Simulation summary

Formula; System; Method; Remark; Ground-state QTAIM charge of N [e]
bare Ge(100), with buckled dimers (p(2×2)); "N atom (in C6H18HfN3; bonded to 2 C and Hf) of the adsorbed product of the step Hf(NMe2)3* → Hf(NMe2)2* + NMe2* (earlier: Hf(NMe2)4 dissociates at its bond to NMe2), coverage 0.78 per nm²"; r2SCAN on r2SCAN+rVV10 geometries; the product may have lower forms; -1.28